Computed values

We ran r²SCAN+rVV10//rev-vdW-DF2 on the reaction 4 Al3Ti(s) + TiCpCl3(g) → 5 TiC(s) + 11 Al(s) + 1/2 [AlCl3]2(g) + 5/2 H2(g) (remark: this method missed its lab check, putting depositions too far uphill) and found that its reaction energy (electronic) is -2.78 eV, its free energy of reaction, ΔGr, at 200 °C and a partial pressure of 1 bar for each gas is -4.62 eV, its free energy of reaction, ΔGr, at 300 °C and a partial pressure of 1 bar for each gas is -4.87 eV and its free energy of reaction, ΔGr, at 400 °C and a partial pressure of 1 bar for each gas is -5.12 eV.